First-principles data

dissociative electron attachment to gas-phase CF3Br yielding CF2Br⁻ + F / CCSD(T)//ωB97X-D3(BJ) (remark: not checked against measurements) / 0 K thermochemical limit for the reaction 2.90 eV